{"formula": "loss of CH3 from adsorbed Ta(CH3)3Cl2, giving Ta(CH3)2Cl2* and CH3*, on Al-terminated Al3Ta(110) already carrying 7.2 CH3 per nm²", "case": "slab cell with a surface area of 1.4 nm²", "xc": "harmonic transition-state theory on r2SCAN+rVV10//rev-vdW-DF2", "remark": "the same calculation in rev-vdW-DF2 missed its lab check on clean surfaces' barriers; the layer has a lower arrangement that the search missed; the barrier may be too high, as the path starts above the reactants' lowest state; the layer rearranges into a higher form than its reference, and a lower one may exist; a lower path may have been missed; only an estimate, as no saddle converged; may be too fast, as any rise to the separated fragments isn't counted; DFT didn't follow the whole path", "decadic logarithm of the forward rate coefficient in s⁻¹ at 200 °C": -2.7, "decadic logarithm of the forward rate coefficient in s⁻¹ at 300 °C": 0.0, "decadic logarithm of the forward rate coefficient in s⁻¹ at 400 °C": 1.9, "log10 of the probability of reaction per impinging gas molecule at 300 °C, provided the layer does not block it": -13.7}
{"formula": "antimony cluster (n = 4) on a bare RuAl(110) substrate", "case": "putative global minimum, unreacted with the surface", "xc": "RPBE", "remark": "the same calculation in r2SCAN+rVV10 missed its lab check", "energy gain per atom on clustering of isolated adatoms (positive if clustering is favorable) [eV]": 0.02, "adatom detachment energy (one atom, final state an isolated adatom) [eV]": 0.09, "E_bind per atom, free-atom reference (positive = stable) [eV]": 3.62, "fragmentation energy into adsorbed clusters of 2 and 2 atoms [eV]": 0.01}
{"formula": "monoclinic zirconium oxide", "sg": "#14", "case": "hafnium-germanium pair (Hf_Zr–Ge_Zr), defect charge +1, electron spin 1/2, point symmetry ~C1", "xc": "DD-PBE0 on HSE06 geometries", "integrated spin density summed over all Ge sites [electrons]": 0.00, "integrated spin density summed over all Hf sites [electrons]": -0.01, "integrated spin density summed over all O sites [electrons]": 1.04, "integrated spin density summed over all Zr sites [electrons]": -0.02}
{"formula": "Si(110), with one H on each top Si atom", "case": "etch step (*Si)(*SiH)Si(OH)2 + H2O(g) + NH3(g) → (*Si)Si(OH)3 + *SiH2 + NH3(g) (H2O breaking the Si-Si chain bond, with NH3 as the proton's relay; once the site has reacted with 1 H2O), 1.25 nm² cell", "xc": "HSE06-D3(BJ)//r2SCAN+rVV10 with a ωB97M-V cluster correction", "remark": "r2SCAN+rVV10 missed its lab check on barriers; a higher saddle may lie on the way; other bonds change too; the saddle covers only a later part of the step; the saddle covers only part of the step", "activation barrier in the backward direction from an intermediate [eV]": 1.68}
{"formula": "Al-terminated D023-ZrAl3(110) covered by an OH adlayer", "case": "slab cell with a surface area of 1.47 nm²", "xc": "r2SCAN+rVV10//rev-vdW-DF2", "remark": "not checked against measurements; the surface itself rearranges; at best metastable in rev-vdW-DF2; lies above a mixture of thinner and denser layers in rev-vdW-DF2; may be far too high, as forms that rebuild the surface were set aside", "adlayer formation energy per adsorbate at 18.4/nm², with gaseous H2O and H2 as reference states [eV]": -1.39}
{"formula": "fluorinated m-ZrO2(-111), F areal density 18.0 × 10¹⁴ cm⁻²", "case": "reaction Zr* + 4 F* + CH3SH(g) → Zr vacancy + ZrF3(SCH3)(g) + HF(g) at a top Zr atom (originally bonded to 6 F; already out on the surface, 6.4 Å from its lattice site), with surface reconstruction, 1.33 nm² surface cell", "xc": "RPBE//r2SCAN+rVV10", "remark": "r2SCAN+rVV10 missed its lab check on which materials etch; the surface has many rebuilt forms, and lower ones may exist; the surface is metastable, as it has a lower form", "overall reaction energy per atom removed [eV]": 1.92}
{"formula": "trimolybdenum silicide", "sg": "#223", "case": "vanadium incorporated on the silicon sublattice", "xc": "optB86b-vdW on r2SCAN geometries", "remark": "not checked against measurements", "dissolution energy of V with elemental bulk V and Si as reference states [eV]": 1.44}
{"formula": "water-induced Si–C bond rupture in a low-κ organosilicate modeled as a Si(OH)3-CH3 cluster in aqueous solution", "case": "in neat water with 4 additional explicit waters, direct route without adduct formation", "xc": "r2SCAN-D4/SMD//B3LYP-D4", "remark": "this method missed its lab check; the change with temperature is unreliable", "common logarithm of the transition-state theory (TST) rate per bond per second in pure water at 80 °C": -15.9, "common logarithm of the transition-state theory (TST) rate per bond per second in pure water at 160 °C": -12.5}
{"formula": "dimer-reconstructed (100) face of Si0.5Ge0.5 with OH bound to each dimer's silicon atom and H to its germanium partner, alternating sides along the row", "case": "etch step (*GeH)(*Si)2Si(OH) + HF(g) + HF(g) → (*Si)2SiF(OH) + *GeH2 + HF(g) (HF breaking the Si-Ge dimer bond, with a second HF as the proton's relay), reactant geometry at Si: r(Si–O) = 1.66, r(Si–Si) = 2.35 and 2.36, r(Si–Ge) = 2.47 Å, scissile bond 2.47 Å, A_cell = 1.22 nm²", "xc": "r2SCAN+rVV10", "remark": "one random arrangement of the alloy", "change in supercell dipole along the outward surface normal, from the pre-reaction surface to the post-reaction surface free of gaseous products [e Å]": -0.04}
{"formula": "single GaSe-type AlSe layer on a single PtSe2 layer in parallel orientation and AbC AbbA registry", "case": "stacking written from the bottom layer up, anion sites capitalized, lattice mismatch fully accommodated by strain", "xc": "rev-vdW-DF2", "remark": "not checked against measurements; sensitive to the choice of valence shells", "d_int (distance between the layers' facing atomic planes) [Å]": 3.061}
{"formula": "α-cristobalite SiO2(101) surface with 4.9 single silanol groups per nm²", "case": "band of the Mo-O stretch of OH bonded to Mo (mixed with the motion of the slab's own bonds; one mode per cell) at the reacting site after the step O-MoCl3(OH)* + H2O → O-MoCl2(OH)2* + HCl (earlier: MoCl5 binds at O-H and loses Cl as HCl, then H2O replaces the grafted group's Cl with OH, releasing HCl), 1.6 nm² per periodic cell", "xc": "rev-vdW-DF2", "remark": "the product may have lower forms", "mean internuclear distance r of the bonds taking part in the stretch [Å]": 1.890}
{"formula": "GaN(10-10), with one NH2 on each top Ga and one H on each top N, after replacing 6.1 NH2 per nm² by Br", "case": "0.99 nm² cell", "xc": "HSE06//r2SCAN+rVV10", "energy of the highest occupied electronic state in the slab's upper half, with the vacuum level at zero [eV]": -6.76, "conduction band edge of the slab's upper half on the absolute (vacuum) scale [eV]": -4.28}